DFT results

1. 6H-SiC [#186], started as P63mc: vdW-DF-cx (remark: doubtful: it includes the strain energy of another functional's geometry) energy relative to the R3m phase -0.24 meV per atom